DFT results

| Formula | Symmetry | System | Theory | Remark | Result |
|---|---|---|---|---|---|
| monoclinic HfO2 | P21/c | Te on O's site, on the O site with 3 Hf neighbours at a mean 2.08 Å, net spin 1 μB at charge +1 and 0 μB at charge 0 | DD-r2SCAN | it has rearranged away from the named sites; one charge is never the lowest (negative U); the host also self-traps holes; from an extrapolated curve; such barriers missed their lab check, and real ones can be far lower | classical capture barrier from the configuration-coordinate curves (hole capture at charge 0) 1.74 eV |
| β-N₄Si₃ | - | (B_Si + Hᵢ) complex, net spin 1 μB at charge -1 and 0 μB at charge -2, in a metastable form at charge -1 | HSE06 | it has rearranged away from the named sites; one charge is never the lowest (negative U); the pair isn't bound at some charges; the carrier changes its orbital on the way; from an extrapolated curve; such barriers missed their lab check, and real ones can be far lower | classical capture barrier from the configuration-coordinate curves (hole capture at charge -2) 0.53 eV |
| 4H-SiC | P63mc | Mg on Si's site next to a vacancy of C, on the hexagonal site of C and the quasi-cubic site of Si, net spin 0 μB at charge 0 and 1 μB at charge -1 | DD-r2SCAN | from an extrapolated curve; such barriers missed their lab check, and real ones can be far lower | classical capture barrier from the configuration-coordinate curves (electron capture at charge 0) 0.33 eV |
| hexagonal GaN | - | (Va_Ga + Va_N) complex, net spin 1 μB at charge -1 and 0 μB at charge -2 | HSE06 | the carrier changes its orbital on the way; such barriers missed their lab check, and real ones can be far lower | classical capture barrier from the configuration-coordinate curves (electron capture at charge -1) 0.21 eV; Marcus capture barrier (electron capture at charge -1) 0.27 eV; Marcus capture barrier (hole capture at charge -2) 0.62 eV |